First-principles data

bare (10-10) face of ruthenium, reaction Ru(EtCp)2 → Ru(EtCp)* + EtCp* (Ru(EtCp)2 = bis(ethylcyclopentadienyl)ruthenium), 0.92 nm² supercell / r²SCAN+rVV10 (remark: crowded by its periodic images; r2SCAN+rVV10's magnetism here may be an artefact; the saddle may be that of another motion) / Ru-C interatomic distance at the TS geometry (min. of 5 bonds broken in the reaction) 3.24 Å / longest ruthenium–carbon distance in the transition state among the 5 such bonds broken in the reaction 5.44 Å / lower bound on ν_imag of the transition state 35 cm^-1
clean TiN(100), reaction RuCpEt(CO)2 → Ru(C5H5)(CO)2* + Et* (RuCpEt(CO)2 = dicarbonyl(cyclopentadienyl)(ethyl)ruthenium), 1.16 nm² supercell / r²SCAN+rVV10 (remark: a structure isn't fully relaxed) / dTS(Ru–C) of the bond cleaved in the reaction 2.69 Å / lower bound on ν_imag of the transition state 460 cm^-1 / ZPE(TS) − ZPE(separated reactants) -0.11 eV